Computed values

1. orthorhombic HfTi$_{2}$PtAu$_{2}$Al$_{3}$ in Amm2, No. 38: LAK DOS within ~0.4 eV of E$_{F}$ 0.425 states/eV per atom
2. hexagonal Ti$_{4}$AlSiC$_{2}$ in P$\bar{6}$m2, No. 187, (11$\bar{2}$0) face, 6.1 Å slab: HSE12 (remark: doubtful: it includes the strain energy of another functional's geometry) E$_{surf}$ 2.67 J m-2
3. orthorhombic ScHfZr$_{2}$ in Pnma, No. 62: r2SCAN+SOC calculated band-gap energy 0.00 eV
4. tetragonal Ti$_{3}$Pd$_{4}$ in I4/mmm, No. 139, (001) face, 10.2 Å slab: DFT (r2SCAN) WF 3.44 eV
5. orthorhombic V$_{3}$Mo in Cmcm, No. 63, (010) face, 16.8 Å slab: r2SCAN+SOC DOS within ~0.2 eV of E$_{F}$ 1.307 states/eV per atom
6. trigonal Rb$_{2}$RhF$_{6}$ in P$\bar{3}$m1, No. 164, (11$\bar{2}$0) face, 8.8 Å slab: DFT (PBEsol) net magnetic moment μ 0.11 Bohr magnetons per atom
7. monoclinic CaLa$_{2}$Ru in C2/m, No. 12: rev-vdW-DF2 (remark: doubtful: it includes the strain energy of another functional's geometry) formation energy per atom -0.10 eV/atom
8. B20 NiSi in P213, Li substituting for Ni, 1 in 16: mBEEF DOS within ~0.4 eV of E$_{F}$ 0.357 states/eV per atom
9. orthorhombic Ti$_{4}$GeN$_{2}$O in Amm2, No. 38: DFT (r2SCAN) calculated band-gap energy 0.00 eV
10. Y2Lu2As2SbBi in P2/m: BEEF-vdW (remark: doubtful: it includes the strain energy of another functional's geometry) energy of mixing ΔE$_{mix}$ (reference states: Lu$_{4}$As$_{2}$SbBi and Y$_{4}$As$_{2}$SbBi, both in space group P2/m) 2.567 meV per atom
11. tetragonal Mo$_{2}$RhNi in I4/mmm, No. 139, (100) face, 5.6 Å slab: DFT (PBEsol) WF 4.50 eV
12. Zr2TiGe2 in P4/mbm, (101) surface, 11.6 Å film: OFR2 WF 3.68 eV
13. rhombohedral Sc$_{2}$Pd$_{3}$Sn$_{2}$ in R3m, No. 160: DFT (PBEsol) atomic volume 18.7 Å³/atom
14. rhombohedral Pt$_{3}$AuSb$_{8}$ in R$\bar{3}$, No. 148, (0001) face, 7.5 Å slab: r2SCAN+SOC WF 4.73 eV
15. monoclinic hafnium digermanide in C2/c, No. 15, $\mathrm{Ta_{Hf}}$ defect, 1 out of 10: DFT (r2SCAN) lattice parameter a 3.784 angstrom, lattice constant b 14.96 angstrom, c 3.746 angstrom, mean dopant–neighbour distance over the 10 closest atoms 2.844 angstrom, relative variation of the volume per atom -0.653 %
16. Zr$_{2}$Al$_{3}$, thin (110)-oriented layer, ~9 Å thick ({210} of the parent cubic lattice), outermost Al replaced by Zn: DFT (r2SCAN) WF 3.42 eV